r2SCAN meta-GGA gives the Al₄Fe₃Mn (104) surface (P4/mmm) (remark: on (104), C next to Al and Mn, H to Mn) a CH₄ dissociated-state energy with the fragments next to each other (r2SCAN meta-GGA) of 0.11 eV.

r2SCAN meta-GGA gives the (111) surface of MnFeGa2 (P4/mmm) (remark: on (111), C next to Fe and Mn, H to Fe, Ga and Mn) a CH₄ dissociated-state energy with the fragments next to each other (r2SCAN meta-GGA) of 0.74 eV.

r2SCAN meta-GGA gives the (100) surface of MgCdSn2As4 (I-4) (remark: on (100), C next to Mg, H to As) a CH₄ dissociated-state energy with the fragments next to each other (r2SCAN meta-GGA) of 1.12 eV.

r2SCAN meta-GGA predicts that the Al₃FeMn₂ (103) surface (P4/mmm) (remark: on (103), C next to Al and Mn, H to Mn) has a CH₄ dissociated-state energy with the fragments next to each other (r2SCAN meta-GGA) of 0.08 eV.

r2SCAN meta-GGA predicts that the BRe₃ (010) surface (Cmcm) (remark: on (010), nearest to Re) has a CH₄ dissociated-state energy with the fragments next to each other (r2SCAN meta-GGA) of 0.25 eV.

r2SCAN meta-GGA gives the Dy₂Ni₃Si₅ (101) surface (Ibam) (remark: on (101), C next to Dy and Ni, H to Dy, Ni and Si) a CH₄ dissociated-state energy with the fragments next to each other (r2SCAN meta-GGA) of 0.22 eV.

r2SCAN meta-GGA predicts that the B₈Rh₈ScTh (001) surface (P4̄m2) (remark: on (001), nearest to B and Th) has a CH₄ dissociated-state energy with the fragments next to each other (r2SCAN meta-GGA) of 0.09 eV.